Computed values

compound	symmetry	theory	result
Cd$_{2}$GeRh$_{2}$	C2/m, #12	PET-OMat-S (machine-learned potential)	highest zone-centre vibration of the computed cell 310.3 cm⁻¹
Pb$_{2}$SSeSn$_{2}$Te$_{2}$	P2/m, #10	GAM	highest zone-centre vibration of the computed cell 145.8 cm⁻¹
BaNNbO$_{2}$	P4mm, #99	DFT-HSE06	highest zone-centre vibration of the computed cell 958.0 cm⁻¹
As$_{2}$Be$_{2}$Ra	I4/mmm, #139	PET-MAD-S 1.6 (machine-learned potential)	highest zone-centre vibration of the computed cell 516.7 cm⁻¹
Hg2Cl3I	Pmm2	r²SCAN+D3(BJ)	highest zone-centre vibration of the computed cell 275.6 cm⁻¹
Au$_{2}$Si$_{3}$Sr$_{2}$Zn$_{3}$	C2, #5	PET-OMat-S (machine-learned potential)	highest zone-centre vibration of the computed cell 249.2 cm⁻¹
AgAu$_{3}$C$_{4}$N$_{4}$S$_{4}$	Pm, #6	PET-OMAD-S+D3(BJ) (machine-learned potential)	highest zone-centre vibration of the computed cell 2175 cm⁻¹
In$_{2}$Mn	P4/mmm, #123	PET-OMat-S (machine-learned potential)	highest zone-centre vibration of the computed cell 258.2 cm⁻¹
Pd10CdIn	C2/m	DFT-HSE06	highest zone-centre vibration of the computed cell 209.8 cm⁻¹; energy of mixing from Pd5In and Pd5Cd in the Cmmm structure -2.792 meV/atom
Cu2SnSTeSe	P21	DFT-PBEsol	highest zone-centre vibration of the computed cell 289.2 cm⁻¹; energy of mixing from Cu2SnSSe2 and Cu2SnSTe2 in the Cmc21 structure 4.205 meV/atom
GeO$_{8}$Sn$_{3}$	R$\bar{3}$, #148	DFT-PBEsol	highest zone-centre vibration of the computed cell 663.8 cm⁻¹; energy of mixing from SnO2 and GeO2 in the Pa-3 structure 3.677 meV/atom
AsPdSc	Pnma, #62	DFT-r2SCAN	highest zone-centre vibration of the computed cell 267.6 cm⁻¹